Calculated properties

an antipolar Pbca Hf0.5Zr0.5O2 (100) slab in vacuum (8 cation layers) (bare slab with cations ordered in alternating Hf and Zr planes, Miller indices for a 10.0 × 5.2 × 5.1 Å cell) was studied in r2SCAN+rVV10 (remark: the same calculation in HSE06 missed its lab check; the k-mesh can miss a band edge), where its ionisation energy (from the bulk band edge, mean of both faces) equals 7.82 eV.

a freestanding ZrO2 membrane with (101) faces and 8 cation layers, derived from the polar oIII polymorph (Pca2_1) (polar axis [001], positive face: F⁻ added, negative face: O → F, 1 each per 37 Å²) was studied in HSE06 on r2SCAN+rVV10 geometries (remark: not checked against measurements; the k-mesh can miss a band edge), where its ionisation energy (polarization's positive face) equals 7.54 eV, its ionisation energy (polarization's negative face) equals 8.21 eV, its electron affinity (polarization's positive face) equals 2.25 eV, its electron affinity (polarization's negative face) equals 2.92 eV and its calculated band gap (counting any surface states) equals 5.3 eV.

an unsupported 6-cation-layer HfO2 (001) slab cleaved from the monoclinic P21/c phase (H2O uptake: 1 per 26 Å² per face) was studied in HSE06 on r2SCAN+rVV10 geometries (remark: not checked against measurements; sensitive to the arrangement of H; the k-mesh can miss a band edge), where its ionisation energy (mean of both faces) equals 7.87 eV, its electron affinity (mean of both faces) equals 2.08 eV and its calculated band gap (counting any surface states) equals 5.8 eV.